Calculated properties

Ta2TiGeC2 (P63/mmc) by the RPA on formation and cohesion (on r2SCAN's orbitals) -> RPA cohesive energy 7.17 eV per atom